Formula	Symmetry	Case	Theory	Remark	Result
tetragonal Fe1 Ni3 Pd1 Pt3	No. 99	-	r²SCAN	-	DOS within ~0.2 eV of E_F 0.924 states/eV per atom; spin polarisation near the Fermi level -63.68 %; maximum local spin moment 3.269 μB
Ti6CoPt	I4/mmm	-	r²SCAN	-	DOS within ~0.2 eV of E_F 1.126 states/eV per atom
cubic Sn1 U1	No. 221	-	HSE	-	DOS within ~0.2 eV of E_F 0.833 states/eV per atom; spin polarisation near the Fermi level 50.10 %; maximum local spin moment 2.822 μB
hexagonal Bi1 Cu2 In1 Ni2	No. 187	-	HSE	-	DOS within ~0.2 eV of E_F 0.199 states/eV per atom
tetragonal Ge1 Pr1 Ti1	No. 129	+0.8% (100) biaxial strain	GGA-PBEsol	doubtful	DOS within ~0.2 eV of E_F 3.445 states/eV per atom; spin polarisation near the Fermi level 70.13 %
hexagonal B2 Ir3 Pu1	No. 191	+0.8% (0001) biaxial strain	MGGAC	-	DOS within ~0.2 eV of E_F 0.292 states/eV per atom; spin polarisation near the Fermi level 63.40 %; maximum local spin moment 5.285 μB
4H-silver	No. 194	uniaxial strain ∥ [0001]: -2%	r²SCAN	-	DOS within ~0.2 eV of E_F 0.265 states/eV per atom; mean Fermi speed 14.27 10⁵ m/s
monoclinic Ge2 Ir1 Ni3 Si2	No. 6	uniaxial strain ∥ [001]: +2.4%	r²SCAN	-	DOS within ~0.2 eV of E_F 0.275 states/eV per atom; ΔE vs. the undeformed cell 3.957 meV/atom; applied uniaxial stress (σ > 0 for tension) 4.001 GPa
rhombohedral Pt2 Sn3	No. 167	-	GGA-PBEsol	doubtful	DOS within ~0.2 eV of E_F 0.356 states/eV per atom
tetragonal Au4 Ti1	No. 87	-2% (001) biaxial strain	GGA-PBEsol	doubtful: the average over energy may be far from the value at the Fermi level itself, and can even change the other way	DOS within ~0.2 eV of E_F 0.639 states/eV per atom
tetragonal Fe1 Ge2 Mn1	No. 123	-	N12	-	DOS within ~0.2 eV of E_F 0.759 states/eV per atom; mean Fermi speed 2.986 10⁵ m/s; spin polarisation near the Fermi level -38.42 %; maximum local spin moment 0.633 μB
orthorhombic C1 Si2 Sn1	No. 40	-	r²SCAN	-	DOS within ~0.2 eV of E_F 0.294 states/eV per atom
cubic lithium disulfide (LiS)	No. 216	-	r²SCAN	-	DOS within ~0.2 eV of E_F 1.464 states/eV per atom; mean Fermi speed 2.751 10⁵ m/s; relative total energy (P63/mmc phase taken as zero) 716.4 meV/atom
orthorhombic Cu1 Y1	No. 63	-	AM05	-	DOS within ~0.2 eV of E_F 0.860 states/eV per atom; mean Fermi speed 3.118 10⁵ m/s
monoclinic C1 Si7	No. 6	at 7.5 GPa	HSE	-	DOS within ~0.2 eV of E_F 0.031 states/eV per atom
cubic Ag1 Ga1 La2	No. 225	fixed La2AgSi cell	GGA-PBEsol	-	DOS within ~0.2 eV of E_F 1.096 states/eV per atom; mean Fermi speed 3.019 10⁵ m/s; Voigt–Reuss–Hill shear modulus 14.75 GPa; Hill-averaged Young's modulus 41.10 GPa; single-crystal elastic constant C11 70.75 GPa; single-crystal elastic constant C12 60.93 GPa